{"formula": "gas-phase reaction Ir(allyl)(chd) + H2 → IrH(chd) + propene", "case": "chd: 1,3-cyclohexadiene", "xc": "r²SCAN-D4//PBE0-D3(BJ)", "remark": "not checked against measurements", "heat of reaction at 298 K (ΔH, negative if exothermic) [kJ mol⁻¹]": 103.8}
{"formula": "monoclinic yttrium nickel boride YNi2B2", "sg": "C2/c, monoclinic", "case": "r2SCAN structure, axes b < c < a", "xc": "HSE06 hybrid DFT", "resistivity scaling figure of merit ρλ (constant-λ approximation, from orientation-averaged σ) [×10⁻¹⁶ Ω m²]": 15.8}